DFT results

- AgC5O3NH4S (C2), holes: HSE06+SOC (remark: The holes are so heavy that they may hop rather than move in bands, which the calculation assumes) Seebeck coefficient (1e+18 cm⁻³ doping, 600 K) 775 μV/K, Seebeck coefficient (1e+19 cm⁻³ doping, 600 K) 577 μV/K, Seebeck coefficient (1e+20 cm⁻³ doping, 600 K) 378 μV/K, Seebeck coefficient (1e+21 cm⁻³ doping, 600 K) 180 μV/K
- Cs2CO3 (Pnma), holes: r2SCAN+SOC (remark: The holes are so heavy that they may hop rather than move in bands, which the calculation assumes) Seebeck coefficient (1e+18 cm⁻³ doping, 600 K) 804 μV/K, Seebeck coefficient (1e+19 cm⁻³ doping, 600 K) 605 μV/K, Seebeck coefficient (1e+20 cm⁻³ doping, 600 K) 407 μV/K, Seebeck coefficient (1e+21 cm⁻³ doping, 600 K) 204 μV/K
- Hg3TeS2 (Cc), free carriers (electrons): r2SCAN+SOC (remark: The undoped crystal's own electrons and holes change the coefficient by 10 μV/K or more up to 10¹⁸ per cm³ at 300 K, up to 10¹⁹ at 600 K and up to 10¹⁹ at 900 K, and the second set's often at heavier doping and lower temperature too. Those values hang on the gap, and on giving electrons and holes the same relaxation time. r2SCAN usually makes a gap too narrow) Seebeck coefficient (1e+18 cm⁻³ doping, 600 K) -63 μV/K, Seebeck coefficient (1e+19 cm⁻³ doping, 600 K) -82 μV/K
- NaZnP (P4/nmm), free carriers (electrons): HSE06+SOC Seebeck coefficient (1e+18 cm⁻³ doping, 600 K) -502 μV/K, Seebeck coefficient (1e+19 cm⁻³ doping, 600 K) -308 μV/K, Seebeck coefficient (1e+20 cm⁻³ doping, 600 K) -139 μV/K, Seebeck coefficient (1e+21 cm⁻³ doping, 600 K) -88 μV/K
- Sr3CaO4 (Pm-3m), holes: r2SCAN+SOC Seebeck coefficient (1e+18 cm⁻³ doping, 600 K) 835 μV/K, Seebeck coefficient (1e+19 cm⁻³ doping, 600 K) 637 μV/K, Seebeck coefficient (1e+20 cm⁻³ doping, 600 K) 441 μV/K, Seebeck coefficient (1e+21 cm⁻³ doping, 600 K) 256 μV/K
- Ag5BiSe4 (Immm), free carriers (electrons): r2SCAN+SOC (remark: The undoped crystal's own electrons and holes change the coefficient by 10 μV/K or more up to 10¹⁹ per cm³ at 300 K, up to 10²⁰ at 600 K and up to 10²⁰ at 900 K, and the second set's often at heavier doping and lower temperature too. Those values hang on the gap, and on giving electrons and holes the same relaxation time. r2SCAN usually makes a gap too narrow. HSE06 gives these bands a gap of 0.43 eV) Seebeck coefficient (1e+18 cm⁻³ doping, 600 K) -9 μV/K, Seebeck coefficient (1e+19 cm⁻³ doping, 600 K) -35 μV/K, Seebeck coefficient (1e+20 cm⁻³ doping, 600 K) -136 μV/K, Seebeck coefficient (1e+21 cm⁻³ doping, 600 K) -70 μV/K
- SiP2O7 (P63/m), holes: HSE06+SOC Seebeck coefficient (1e+18 cm⁻³ doping, 600 K) 798 μV/K, Seebeck coefficient (1e+19 cm⁻³ doping, 600 K) 600 μV/K, Seebeck coefficient (1e+20 cm⁻³ doping, 600 K) 402 μV/K, Seebeck coefficient (1e+21 cm⁻³ doping, 600 K) 207 μV/K
- LiNb3O8 (P21/c), electrons: r2SCAN+SOC (remark: The electrons are so heavy that they may hop rather than move in bands, which the calculation assumes) Seebeck coefficient (1e+18 cm⁻³ doping, 600 K) -765 μV/K, Seebeck coefficient (1e+19 cm⁻³ doping, 600 K) -567 μV/K, Seebeck coefficient (1e+20 cm⁻³ doping, 600 K) -369 μV/K, Seebeck coefficient (1e+21 cm⁻³ doping, 600 K) -175 μV/K